Calculated properties

α-cristobalite SiO2(101) with 4.9 single silanols per nm², band of the Si-O stretch of OH bonded to Si (mixed with the bend of OH bonded to Si; motion of the slab's own bonds; 3 modes per cell) at the reacting site before the step O-H* + SiMe2(NMe2)2 → O-SiMe(NMe2)2* + CH4, 1.6 nm² cell
functional: PBEsol
remark: such values missed their lab check in r2SCAN+rVV10
harmonic vibrational frequency (intensity-weighted average): 893 1/cm